Q: What does r2SCAN meta-GGA give for an O atom (bonded to 3 In and 1 Zn at 1.87 to 2.23 Å) in amorphous InGaZnO4 (cooled at 270 K/ps) (defect-free, quenched sample 2) (remark: such values missed their lab check; a learned potential made the glass)?
A: The quadrupole coupling C_Q of ¹⁷O is 2.04 MHz and the field-gradient asymmetry η is 0.31.